[transition-state theory on RPBE with PBEsol's prefactor] single platinum adatom at an A-type step, with its square microfacet, on Hf(0001) (remark: the same calculation in r2SCAN+rVV10 missed its lab check on barriers; the program warned about an electronic state; the slab's magnetism may be an artefact): jump rate per path parallel to the step at its foot, 25 °C = 12 s⁻¹, jump rate per path parallel to the step at its foot, 100 °C = 2200 s⁻¹, jump rate per path parallel to the step at its foot, 250 °C = 850000 s⁻¹, jump rate per path parallel to the step at its foot, 400 °C = 2.3e+07 s⁻¹